When As on N's site next to Be on Ga's site in wurtzite GaN (P63mc) (charge -1, atom: Ga with 3 N at 1.94 to 1.95 Å and 1 As at 2.26 Å, 2.3 Å from the defect) is calculated with HSE06 ΔSCF on r²SCAN geometries (remark: such values missed their lab check, which had only other elements), the core-level Ga 2p binding-energy shift (relative to the perfect crystal) is -0.65 eV.
We ran PBEsol on r²SCAN geometries on Cu diffusion by exchange with a vacancy in orthorhombic iridium silicide (IrSi) (Pnma) (on Ir's site, paired with a vacancy of Ir, axes b < a < c, rich limits set by the pure elements or spontaneous vacancies, ignoring other compounds) (remark: the same calculation in r2SCAN missed its lab check; an upper bound; diffusion in real samples may be far faster) and found that its activation energy of diffusion with equilibrium vacancies (Ir-rich) is 4.90 eV and its activation energy of diffusion with equilibrium vacancies (Si-rich) is 3.44 eV.
When SiH2Cl2 on the bare Ge(111) (2×2) adatom–rest-atom surface (coverage 0.60 per nm², reacted: split into SiH2Cl (on Ge) and Cl (on Ge), 1 Si-Cl bond opened) is calculated with HSE06-D3//r²SCAN+rVV10 (remark: the same calculation in r2SCAN+rVV10 missed its lab check; other products may be lower), the reactive adsorption energy from the gas (negative if exothermic) is -1.45 eV.
We ran HISS on interstitial O2 in amorphous Ga-Zn-O (Ga:Zn = 5:1) (at a site beside a void where it rests at charge 0 as a triplet O2 molecule, with O bonded to no metal, and O bonded to no metal, Fermi level at the conduction band minimum, against O2 gas) (remark: a learned potential made the glass; not checked against measurements, and a related check on crystals missed; without dispersion; one site in one model) and found that its formation energy (charge 0) is 1.27 eV, its formation energy (charge -1) is -0.20 eV and its formation energy (charge -2) is -1.57 eV.
We ran r²SCAN on HSE06 geometries on interstitial Ag in monoclinic HfO2 (P21/c) (charge 0, spin 1/2, about C1 symmetry, nucleus: O with 3 Hf at 2.15 to 2.16 Å and 1 Ag at 2.18 Å, 2.18 Å from the atom with the most spin) (remark: this charge is never the stable one; in a test radical the isotropic part was over 25% off the all-electron value) and found that its isotropic ¹⁷O hyperfine coupling a is -32.8 MHz and its axial ¹⁷O hyperfine coupling b (A∥ = a + 2b) is -13.2 MHz.
We ran PBEsol on Pd_5 cluster on β-Si3N4(10-10) with 4.5 NH2 and 4.5 NH groups per nm² (lowest form found, unreacted with the surface) (remark: the same calculation in r2SCAN+rVV10 missed its lab check; may include a change of the surface itself) and found that its binding energy per atom against isolated adatoms (positive if bound) is 0.74 eV and its energy to detach one atom as an isolated adatom is 1.33 eV.
We ran optB86b-vdW on r²SCAN geometries on Li diffusion by exchange with a vacancy in trigonal tantalum carbide (Ta2C) (P-3m1) (on Ta's site, paired with a vacancy of Ta) (remark: not checked against measurements; activation energies built on it missed their lab check) and found that its migration barrier (within the (001) plane) is 3.46 eV, its upper bound on the migration barrier (in all three dimensions) is 5.89 eV and its top of the highest hop in which the guest moves (above the lowest guest-vacancy pair) is 2.32 eV.
When interstitial O in wurtzite ZnO (P63mc) (net spin 1 μB at charge +1 and 0 μB at charge 0) is calculated with HSE06 (remark: such barriers missed their lab check, and real ones can be far lower), the classical capture barrier from the configuration-coordinate curves (electron capture at charge +1) is 0.05 eV.